DFT results

r2SCAN+rVV10 run on Li₃Ag₃Sn in P6₃/m finished: heat of formation = -0.2 eV per atom